Simulation summary

## tetragonal CuZnS2 in P-4m2, (110)-plane biaxial strain: -1%
DFT-PBE results
atomic volume: 18.9 Å^3/atom

## ZrTiSi2 in Pmn21, +2.4% biaxial strain in the (001) plane
PET-OMat-S (machine-learned potential) results
atomic volume: 17.0 Å^3/atom

## orthorhombic RuCo2PdSi8 in Pmmm, at 16 GPa
DFT-PBEsol results
a: 3.662 Å
cell length b: 5.718 Å
cell parameter along the c axis: 7.305 Å
ρ_calc: 5.971 g/cc
nearest-neighbor distance averaged over all atoms: 2.264 Å
min. Si–1NN distance: 2.222 Å

## cubic ordered Sn0.125Si0.875 in P-43m
DFT (LDA) results
K0: 84 GPa

## BaY2Zr in P-6m2, -1% uniaxial strain along [1-100]
PET-MAD-S 1.6 (machine-learned potential) results
atomic volume: 33.9 Å^3/atom

## monoclinic HfCl4 in P2/c, (001)-plane biaxial strain: -0.75%
PBE0@PBE results
calculated band gap Eg: 6.18 eV

## rhombohedral LiScF4 in R-3m, at 7.5 GPa
DFT-PBE results
atomic volume: 10.4 Å^3/atom

## Hf2VN3 in P-3m1, on the lattice of Hf2ZrN3
DFT-PBEsol results
calculated band gap Eg: 0.00 eV

## SnGe2N4 in Imma, +2% biaxial strain in the (001) plane
r²SCAN+rVV10 results
atomic volume: 11.2 Å^3/atom

## cubic Ni2SiO4 in Fd-3m, spin polarization neglected
DFT-PBE results
ΔE relative to the ferromagnetic (FM) start: 829.0 meV per Ni atom

## orthorhombic Ta3VO10 in Pmm2
PBE+U results
average electron effective mass: 1.04 m_0

## tetragonal SiC3 in P-4m2, (001)-plane biaxial strain: +1.5%
Tersoff (force field) results
strain energy Es: 51.87 meV per atom
avg. in-plane stress (+ = tension): 43.06 GPa